Computed values

Task: estimate the HSE06 result for SrYKSe3 in Cmcm (remark: doubtful: the cell's symmetry or starting geometry may have kept it from a lower structure).
Answer: computed lowest direct band-gap energy E_dir 2.804 eV

Task: estimate the PET-OMAD-S (machine-learned potential) result for Zr8W in I4/mmm.
Answer: elastic modulus C11 43.46 GPa, elastic modulus C12 128.5 GPa, elastic modulus C13 78.69 GPa, elastic modulus C33 114.0 GPa and elastic modulus C44 22.26 GPa

Q: What does PBEsol give for Ba2Zn2Sn in C2/c (on the lattice of Ba2Au2Sn)?
A: The N(E) within ~0.2 eV of EF is 0.710 states/eV per atom.

Task: estimate the OFR2 result for Mg4In4Ga in Cm.
Answer: N(E) within ~0.2 eV of EF 0.408 states/eV per atom

Task: estimate the PBEsol result for FePd2Rh in I-4m2.
Answer: cell volume per atom 14 A^3/atom

Task: estimate the PET-OMat-S (machine-learned potential) result for Nb6MgPd3 in Amm2 (remark: without LO-TO splitting).
Answer: highest phonon wavenumber at q = 0 (without LO–TO splitting) 298 cm^-1

Q: What does HSE12s give for CoRuAg16 in C2/m?
A: The magnetic moment per atom is 0.2 Bohr magnetons per atom.

Q: What does r²SCAN give for YRu4Si6 in I-42m (-3% uniaxial strain along [110])?
A: The lattice parameter a is 6.263 Å, the unit-cell edge length c is 8.914 Å, the D_calc is 6.290 g/cc, the mean nearest-neighbour distance is 2.378 Å, the shortest Y nearest-neighbour distance is 2.962 Å and the d_max from Y to its first coordination shell is 3.380 Å.

Q: What does r²SCAN give for MoCo2Ni in I4/mmm (remark: doubtful: it includes the strain energy of another functional's geometry)?
A: The E_f is 0.1 eV atom⁻¹.

Q: What does LDA (VWN) give for HfTe in P4/nmm (ε_biax = +3.6% in the (001) plane, all other strains zero) (remark: doubtful)?
A: The average Fermi velocity is 2.846 10⁵ m/s.

Task: estimate the MACE-MPA-0+D3(BJ) (machine-learned potential) result for CH3F2NOS in P-1 (-2% biaxial strain in the (100) plane) (remark: doubtful: it relaxed to a cell whose proportions differ from the given one's by over 8%).
Answer: E_strained − E_unstrained 0.768 meV atom⁻¹ and mean in-plane stress σ∥ (positive = tensile) -0.525 GPa

Task: estimate the SevenNet-0 (machine-learned potential) result for MnAu3Al in P21/m.
Answer: min. optical phonon freq. at Γ (imag. as negative) 30.52 cm^-1

Q: What does PBEsol give for FePt4AgGa2 in P4/mmm (remark: not the ground state)?
A: The magnetic moment per atom is 0.4 Bohr magnetons per atom.

Q: What does HSE06 give for Sr2P2O5 in Immm?
A: The computed lowest direct band-gap energy E_dir is 1.377 eV.

Q: What does HSE06 give for HfSnO4 in Cmmm?
A: The compression modulus is 221 GPa.

Task: estimate the PBEsol result for YPd2Ge2 in P4/nmm.
Answer: computed VBM–CBM gap 0.0 eV

Q: What does PBEsol give for Fe3GaZn2 in P4/mmm (remark: doubtful: the cell is unstable against strain in DFT)?
A: The elastic modulus C11 is 134.9 GPa, the elastic modulus C12 is 173.4 GPa, the elastic modulus C13 is 127.9 GPa, the elastic modulus C33 is 284.0 GPa and the elastic modulus C44 is 101.9 GPa.

Task: estimate the AM05 result for Cd2LuSbO6 in C2/m.
Answer: average electron effective mass 0.22 m_e

Task: estimate the r²SCAN result for KBaHgSb in P4/nmm.
Answer: cell volume per atom 37 A^3/atom

Task: estimate the SCAN result for Ag6Si2O7 in P2/c (ε_[010] = +3%, uniaxial).
Answer: energy at which optical absorption first reaches 10 per micrometre 2.150 eV, power reflection coefficient at 589 nm 19.31 %, refractive index at 589 nm 2.475, k (589 nm) 0.440, refractive index at 193 nm 1.867 and k (193 nm) 0.963

Task: estimate the RPA@PBEsol result for Fe3Ni in P2/m (remark: doubtful: it includes the strain energy of another functional's geometry).
Answer: E_f 0.0 eV atom⁻¹

Q: What does MS-PBEl give for Ti3InN in Pm-3m (-0.8% uniaxial strain along [001])?
A: The E_strained − E_unstrained is -0.701 meV atom⁻¹ and the applied uniaxial stress (σ > 0 for tension) is 1.317 GPa.

Task: estimate the PET-MAD-S 1.6 (machine-learned potential) result for Sc2Hg3Sb4 in P-43m (ε_[110] = +2.4%, uniaxial).
Answer: cell volume per atom 33 A^3/atom

Q: What does PBEsol give for NaPbCoH6 in F-43m?
A: The min. optical phonon freq. at Γ (imag. as negative) is 88.00 cm^-1.